DFT results

LaBr2Cl in P21/m, (20-1) surface by r2SCAN+rVV10 → surface energy 0.28 J/m²
monoclinic ordered Hg₀.₅Cd₀.₅SiAs₂ in Pc by DFT (r2SCAN) → energy of formation -0.12 eV per atom
trigonal Na₂Ti₄O₉ in P-3c1 by DFT (r2SCAN) → bulk modulus 112 GPa
clinopyroxene CaMnSi₂O₆ (110) by r2SCAN+U → surface energy 0.85 J/m²
cubic NaRh₂Al (210) in Fm-3m by DFT (r2SCAN) → surface energy 0.88 J/m²
tetragonal Cu₂MgSiS₄ in I-42m by r2SCAN+rVV10 → shear modulus 32 GPa, Young's modulus 84 GPa
tetragonal Pr₂ZrIr in P4/nmm by DFT (r2SCAN) → volume 28.2 Å³ per atom
orthorhombic CdSiN₂ in Pna2₁, C_N defect by r2SCAN, against HSE06's band edges → defect's donor level, below the conduction-band bottom 2.34 eV, dopant acceptor level above the valence-band top 1.43 eV, defect's deepest level, from the nearer band edge 1.38 eV
Na15Mg4Al7Sn4O30 in C2 by DD-r2SCANH with spin-orbit coupling → theoretical band gap 7.41 eV
Hf5TiC6 in P4/mmm, (001) surface by DFT (r2SCAN) (remark: on the first side of (001), N next to Hf, H to C and Hf) → barrier to splitting adsorbed NH3 in r2SCAN 0.92 eV, barrier to splitting gaseous NH3 in r2SCAN 0.08 eV, transition-state energy for splitting NH3 in r2SCAN 0.08 eV
Sc4Hf2C5 in P2/m, dilute O solute by DFT (r2SCAN) → heat of solution of O on C's site -7.82 eV, heat of solution of O on C's site at saturation -0.97 eV, change of volume by one atom of O on C's site -3.8 Å³
hexagonal W₄Si₈N₁₆F in P6₃mc by DFT (r2SCAN) → net moment 0.00 μB per atom
Mg6Rh in Cmcm, (110) surface by DFT (r2SCAN) → work function 3.55 eV
SrMgSi in Pnma by DFT (r2SCAN) → density 3.07 g/cm³, energy above competing phases 13 meV/atom, cohesive energy 3.19 eV/atom
orthorhombic ordered Ba₆Ga₁.₅Al₀.₅TeO₁₂ in Cmmm by r2SCAN+rVV10 → energy of formation -2.67 eV per atom
tetragonal Ti₂Co₂SnTe (103) in I-42d, spin-unpolarized by DFT (r2SCAN) → surface energy 1.96 J/m²
orthorhombic Mn₃Ga₂Al (010) in Cmmm by DFT (r2SCAN) → surface energy 1.33 J/m²
cubic Ac₃Bi₂Ga₃O₁₂ in Ia-3d by DFT (r2SCAN) → shear modulus 53 GPa, Young's modulus 139 GPa
Sc3Mn18Sn19 in P6/mmm, (0001) surface by DFT (r2SCAN) → surface energy 0.30 J/m²
tetragonal Ti₇Pd₁₁In₂ in P4/mmm by DFT (r2SCAN) → energy of formation -0.58 eV per atom
Al4Ge3O12 in P21212 by r2SCANh → energy of formation -2.59 eV per atom
CsRb2Cu3(AsO4)2 in R-3m by DFT (r2SCAN) → volume 18.1 Å³ per atom
orthorhombic Ti₂VCrBC₃ in Cmcm by DFT (r2SCAN) → shear modulus 212 GPa, Young's modulus 501 GPa
tetragonal Ba₄Sr₈Ca₄LaAsS₁₆ in I4/m by r2SCAN+rVV10 → density 3.77 g/cm³, energy above competing phases 46 meV/atom, cohesive energy 5.04 eV/atom
KAg2PaTe4 in C2/m by DFT (r2SCAN) → volume 33.4 Å³ per atom
L21 Fe₂TiAl by DFT (r2SCAN) → density 6.38 g/cm³, energy above competing phases 43 meV/atom, states at Fermi level 0.78 per eV per atom
hexagonal Zr₃Si₂C₂ (10-10) in P6₃/mmc by DFT (r2SCAN) → work function 3.58 eV
monoclinic Pb₁₅PtZr₄Ti₁₂O₄₈ in Cm by r2SCANh → energy of formation -2.55 eV per atom
Nd3SbTe3 in P213 by r2SCAN+rVV10 (remark: 4f moments left out) → net moment 0.00 μB per atom
monoclinic BaTa₁₂S₈ in C2 by DFT (r2SCAN) → energy of formation -0.96 eV per atom
In4PbBi3 in I4/mcm by r2SCAN+rVV10 → bulk modulus 46 GPa
Cs3K(TeO3)2 in P-1 by r2SCAN+rVV10 → volume 23.2 Å³ per atom